First-principles data

Q: What does r2SCAN meta-GGA give for CoFe<sub>2</sub>Zr<sub>3</sub> in P4/mmm?
A: The partial DOS of Zr 4d states at E<sub>F</sub> per eV and Zr atom is 0.43, the partial DOS of Fe 3d states at E<sub>F</sub> per eV and Fe atom is 1.07 and the partial DOS of Co 3d states at E<sub>F</sub> per eV and Co atom is 0.30.

Q: What does r²SCAN+rVV10 give for CeKLi<sub>2</sub>Sb<sub>2</sub> in P-3m1?
A: The conduction-band density-of-states effective mass is 2.9 m0, the 300 K effective density of conduction-band states N<sub>C</sub> is 1.3e+20 cm^-3, the spacing of the two lowest conduction bands in the spin channel of the CBM is 0.00 eV, the effective hole mass for density of states calculations is 22 m0, the valence-band effective DOS at 300 K is 2.6e+21 cm^-3 and the separation of the two highest valence bands in the VBM spin channel is 0.25 eV.

Q: What does r2SCAN meta-GGA give for α-MgPd<sub>3</sub> in I4/mmm?
A: The EFG V<sub>zz</sub> (Mg) is 0.03 ×10²¹ V/m².

Q: What does HSE06 hybrid DFT give for K4AsH in C2/c?
A: The calculated energy gap is 1.11 eV.

Task: estimate the r2SCAN meta-GGA result for Au<sub>3</sub>La<sub>3</sub>Pt in C2/m.
Answer: DOS at E<sub>F</sub> 0.62 per eV per atom

Q: What does r2SCAN meta-GGA give for PdPt<sub>2</sub>Sc<sub>3</sub> in P4/mmm?
A: The Drude plasma frequency is 6.66 eV, the rms Fermi velocity ⟨v_F²⟩^(1/2) is 7.32 ×10⁵ m/s, the bulk resistivity × electron mean free path is 8.32 ×10⁻¹⁶ Ω m², the smallest intraband plasma frequency is 6.66 eV, the Drude plasma energy (maximum over directions) is 6.68 eV and the ρ × λ (best axis) is 8.28 ×10⁻¹⁶ Ω m².

Q: What does r2SCAN meta-GGA give for CaScAu2Ga2 in P-3m1?
A: The average Bader volume per Ca atom is 14.3 Å³, the average Bader volume per Sc atom is 11.0 Å³, the average Bader volume per Au atom is 28.9 Å³ and the average Bader volume per Ga atom is 18.9 Å³.

Q: What does r2SCAN meta-GGA give for AgHf<sub>4</sub>Pt in P4/mmm?
A: The unscreened free-carrier plasma energy ħω_p is 3.89 eV, the smallest principal Drude plasma energy ħω_p is 2.70 eV, the lowest plasmon excitation energy is 13.42 eV, the percentage of solar radiation absorbed by an opaque slab is 43 %, the visible light transmission (VLT) through a 10 nm film is 20 % and the hyperbolic bandwidth is 0.00 eV.

Task: estimate the r²SCAN+rVV10 result for In<sub>2</sub>NaPaTe<sub>4</sub> in P2/m.
Answer: D(E<sub>F</sub>) with spin-orbit interaction 0.51 per eV per atom

Q: What does r2SCAN meta-GGA give for Ru-99 Moessbauer spectrometry of AgRu<sub>5</sub>Sc<sub>6</sub> in Immm?
A: The mean isomer shift δ with respect to metallic ruthenium is -0.12 mm/s.

Q: What does r2SCAN meta-GGA give for Ca<sub>2</sub>PPd<sub>2</sub>Pt<sub>6</sub> in Amm2?
A: The volume-normalized absorption cross section of a small nanosphere in water (400–700 nm) is 16 μm²/μm³ and the volume-normalized absorption cross section of a small nanosphere in water (700–1350 nm) is 4.4 μm²/μm³.

Q: What does r2SCAN meta-GGA give for AuMgPdY in F-43m?
A: The B<sub>0</sub> is 94 GPa.

Task: estimate the r2SCAN meta-GGA result for AgCsF<sub>6</sub>Te in P1.
Answer: electron effective mass m* 1.60 m0

Task: estimate the r²SCAN+U+rVV10 result for Cl<sub>6</sub>KMo in C2/c.
Answer: E<sub>hull</sub> 14 meV atom⁻¹ and ρ 2.68 g/cm3

Task: estimate the r²SCAN+U result for AlMoO<sub>4</sub>Zn in Cmcm.
Answer: pressure coefficient of the band gap dE_g/dP 8.2 meV/GPa, calculated dE_g/d ln V -1.52 eV, calculated direct-gap volume deformation potential a<sub>V</sub> -1.26 eV, slope of ln(magnetic moment) vs. ln(volume) 0.22 and incompressibility K 185 GPa

Task: estimate the r2SCAN meta-GGA result for Pd<sub>5</sub>PtSr<sub>8</sub> in I-4.
Answer: DOS at E<sub>F</sub> 0.38 per eV per atom

Q: What does r²SCAN+rVV10 give for Mn<sub>3</sub>PtS<sub>8</sub> in R-3m?
A: The electron eff. mass (ab plane) is 0.80 m0 and the m<sub>e</sub>*[001] is 1.9 m0.

Task: estimate the r²SCAN+rVV10 result for Ga<sub>2</sub>Se<sub>3</sub> in P6<sub>1</sub>22.
Answer: shortest Ga–Se distance 2.34 Å

Task: estimate the r2SCAN meta-GGA result for AuHfRh<sub>2</sub> in P4/mmm.
Answer: single-crystal elastic constant C11 320 GPa, single-crystal elastic constant C12 159 GPa, single-crystal elastic constant C13 173 GPa, single-crystal elastic constant C33 323 GPa, single-crystal elastic constant C44 133 GPa and single-crystal elastic constant C66 126 GPa

Task: estimate the r²SCAN shifted to the HSE06 gap result for GeO<sub>6</sub>Ti<sub>2</sub> in P4<sub>2</sub>/mnm.
Answer: n<sub>∞</sub> 2.29, high-frequency dielectric constant 5.23, refractive index at a wavelength of 589 nm 2.37, long-wavelength Δn 0.160, birefringence value (Δn) at λ = 589 nm 0.171 and Abbe number V<sub>d</sub> 20

Task: estimate the r2SCAN meta-GGA result for Ag<sub>2</sub>GaS<sub>4</sub>Sn in I-4.
Answer: formation energy from the elements -0.41 eV/atom

Task: estimate the r²SCAN+rVV10 result for AgAuS<sub>4</sub>Y<sub>2</sub> in P-6m2.
Answer: average Bader volume per Ag atom 30.6 Å³, average Bader volume per Y atom 14.4 Å³, average Bader volume per Au atom 32.7 Å³ and average Bader volume per S atom 29.7 Å³

Q: What does r2SCAN meta-GGA give for Hf4Co4Ge7 in I4/mmm?
A: The Drude plasma frequency is 2.08 eV, the rms Fermi velocity ⟨v_F²⟩^(1/2) is 2.22 ×10⁵ m/s, the bulk resistivity × electron mean free path is 28.5 ×10⁻¹⁶ Ω m², the smallest intraband plasma frequency is 1.61 eV, the Drude plasma energy (maximum over directions) is 2.80 eV and the ρ × λ (best axis) is 17.3 ×10⁻¹⁶ Ω m².

Task: estimate the r²SCAN+rVV10 result for Ge<sub>2</sub>NiRhSr<sub>2</sub> in Ibam.
Answer: Drude plasma frequency 2.91 eV, rms Fermi velocity ⟨v_F²⟩^(1/2) 4.11 ×10⁵ m/s, bulk resistivity × electron mean free path 25.2 ×10⁻¹⁶ Ω m², smallest intraband plasma frequency 2.57 eV, Drude plasma energy (maximum over directions) 3.44 eV and ρ × λ (best axis) 17.9 ×10⁻¹⁶ Ω m²